| crystal | symmetry | theory | V/N [Å3/atom] |
|---|---|---|---|
| Ge4STeSe2 | Pm | rVV10 | 25.7 |